Computed values

Q: What does DFT-HSE06 give for CuBSe2 (C2/m, monoclinic)?
A: The average DOS within approximately ±0.4 eV of the Fermi level is 0.152 states/eV per atom.

Q: What does DFT-r2SCAN give for the Ni_Al defect in V6MoAl (Amm2, orthorhombic) (1/4 substitution)?
A: The average DOS within approximately ±0.4 eV of the Fermi level is 1.081 states/eV per atom.

Task: estimate the DFT-PBEsol result for a neutral Pd vacancy (site 1 of 2) in RuIrPd (P3m1) (54-atom cell).
Answer: average DOS within approximately ±0.4 eV of the Fermi level 1.044 states/eV per atom

Task: estimate the DFT-HSE06 result for the V_O (q = 0) defect in La6Al2O (Fm-3m, cubic) (supercell of 36 atoms).
Answer: average DOS within approximately ±0.4 eV of the Fermi level 0.761 states/eV per atom

Q: What does r²SCAN+rVV10 give for the Ni_i (q = 0) defect in La2Ni3Zn5 (P-4m2, tetragonal) (supercell of 30 atoms)?
A: The average DOS within approximately ±0.4 eV of the Fermi level is 0.601 states/eV per atom.

Task: estimate the WC result for Y2GaGe2 (C2/m).
Answer: average DOS within approximately ±0.4 eV of the Fermi level 0.481 states/eV per atom

Task: estimate the HSE03 result for Mg2Pt5P2 (P4/mmm, tetragonal).
Answer: average DOS within approximately ±0.4 eV of the Fermi level 0.196 states/eV per atom

Task: estimate the DFT-r2SCAN result for the Zn_Cr defect in Cr3Ge (Pm-3n, cubic) (1/24 substitution).
Answer: average DOS within approximately ±0.4 eV of the Fermi level 0.740 states/eV per atom